Simulation summary

Q: What does ωB97M-V//ωB97X-D3(BJ) give for gaseous ScI (name: scandium monoiodide) (remark: a ground state's spin is unsure)?
A: The Sc 4s character of the vertically ionized orbital is 78 %, the Sc 3d character of the vertically ionized orbital is 7 %, the fraction of the vertically ionized orbital outside the occupied free-atom shells is 10 % and the r_rms of the orbital vacated on vertical ionisation is 2.1 angstrom.